Simulation summary

- one F atom on free-standing monolayer h-BN with a four-atom hole (one N and its three neighbours) whose 6 rim atoms are replaced by O: r2SCAN+rVV10 zero-point correction to the barrier to pass through the sheet from where it lands -0.05 eV
- single B atom on freestanding 1L h-BN with one V_N defect, the relaxed defect's two sides differ, and one is called the upper: r2SCAN+rVV10 (remark: only between two bound sites, not for getting free; leaving the opening costs more; changing places with one of the sheet's atoms may be far easier) zero-point correction to the barrier to pass through the sheet from where it lands (from above) -0.02 eV
- single F atom on a pristine freestanding 1H-WS$_{2}$ monolayer: r2SCAN+rVV10 (remark: the atom probably desorbs more easily than it passes) zero-point correction to the barrier to pass through the sheet from where it lands 0.02 eV
- single Se atom on freestanding pristine hexagonal 2L-SiO$_{2}$: r2SCAN+rVV10 (remark: the atom probably desorbs more easily than it passes) zero-point correction to the barrier to pass through the sheet from where it lands 0.01 eV
- lone O atom on a single substrate-free layer of pristine 2D h-BN: r2SCAN+rVV10 (remark: bonds of the sheet break open; the atom probably desorbs more easily than it passes) zero-point correction to the barrier to pass through the sheet from where it lands 0.01 eV
- one Si atom on free-standing monolayer h-BN with a single N vacancy, the relaxed defect's two sides differ, and one is called the upper: r2SCAN+rVV10 (remark: only between two bound sites, not for getting free; leaving the opening costs more) zero-point correction to the barrier to pass through the sheet from where it lands (from above) 0.01 eV